Calculated properties

DFT-PBE predicts that NbMo in Cmmm, No. 65 ([010], [001] shear strain component = +1.8%) has an average distance from each atom to its closest neighbor of 2.781 Å, a minimum first-shell distance around Nb of 2.781 Å and a longest Nb–X distance (X = first-shell neighbor) of 2.811 Å. r²SCAN+rVV10 gives PbSn₃O₄ in Cm, No. 8 (at a pressure of 2 GPa) a calculated electronic band gap of 1.5 eV. DFT-PBEsol gives ScZnInO₄ in R3m, No. 160 (+3% (0001) biaxial strain, out-of-plane dimension fixed) a static ε_r of 15. DFT-PBEsol gives ordered HfSn₀.₅Ge₀.₅O₄ in Cmm2, No. 35 a static ε_r of 21.